Simulation summary

Calculations on the SrPt2InSb (100) surface (P21/m) (9.4 Å slab) with rev-vdW-DF2 yield a computed band gap of 0.00 eV.

With hybrid DFT (HSE06), we obtain for AuCoS2 (P2/c) a computed band gap of 0.77 eV.

With PBEsol+DMFT, we obtain for the (110) surface of YNiF5 (C2/c) (10.1 Å film) (remark: not the ground state) a computed band gap of 7.13 eV.

Calculations on the Ga2AlAs3 (10-10) surface (P31m) (6.0 Å slab) with DFT (r2SCAN) yield a computed band gap of 1.18 eV.